First-principles data

Within HSE06, N adatom on a freestanding h-BN monolayer (remark: such values missed their lab check) is found to have a transition level above valence band (+1/0) of 0.29 eV, a transition level relative to the vacuum level (+1/0) of -6.28 eV, a transition level above valence band (0/-1) of 2.49 eV and a transition level relative to the vacuum level (0/-1) of -4.08 eV.